DFT results

GGA-PBEsol predicts that Sr2RuSnO6 (P4/mmm) (remark: doubtful) has a total magnetic moment per atom of 0.13 μB per atom.

SCAN predicts that Si2N2O (Cmc21) (-2% uniaxial strain along [100]) has an effective mass of electrons of 0.45 m0.

GGA-PBE gives Pb2TiSnO6 (lead titanium tin oxide) (Fm-3m) an effective mass of electrons of 0.31 m0.

WC predicts that NaLuTi2O6 (Amm2) (at 7.5 GPa) has an atomic volume of 10.9 Å³ per atom.

vdW-DF gives InBN2 (P-6m2) (remark: doubtful: it relaxed to a cell whose proportions differ from the given one's by over 8%) a ΔHf of 1.02 eV/atom.

GFN1-xTB (tight binding) predicts that Co2Ni2GeSi3 (Pm) has a Hill shear modulus of 52.47 GPa and an E_VRH of 137.5 GPa.

GGA-PBE gives PbSi2Ge3 (C222) (-1.5% biaxial strain in the (010) plane) a cell length a of 5.751 Å, a b-axis lattice constant of 17.74 Å, a lattice parameter c of 5.802 Å, a ρ of 5.401 g/cm^3, an average nearest-neighbor distance of 2.480 Å and a min. Pb–1NN distance of 2.680 Å.

MACE-MPA-0 (machine-learned potential) gives Bi2Sb (bismuth antimonide) (C2/m) (+1% uniaxial strain along [001]) an atomic volume of 35.5 Å³ per atom.

LDA predicts that WMoO4 (P-6m2) has a calculated lowest direct band-gap energy E_dir of 1.244 eV.

rVV10 gives MoWSTe3 (P3m1) an atomic volume of 24.3 Å³ per atom.

EAM (force field) predicts that intermetallic CoCu3 (Fm-3m) has an atomic volume of 12.2 Å³ per atom.

GGA-PBEsol predicts that intermetallic CdGa9 (Amm2) (at 2.5 GPa) has an average DOS within approximately ±0.2 eV of the Fermi level of 0.373 states/eV per atom.